Simulation summary

beta-Ga2Se3 was studied in HSEsol, where its calculated band gap equals 2.10 eV. Experimentally, it has a band gap of 1.98 eV (β, 300 K, electrical).
Within HSE06, Sn3S4 (C2/m) is found to have a calculated band gap of 0.74 eV.
Within r²SCAN, Li4Sn3O8 (R-3m) is found to have a calculated band gap of 3.38 eV.
Within HSE06, CaGeN (C2/m) is found to have a calculated band gap of 0.45 eV.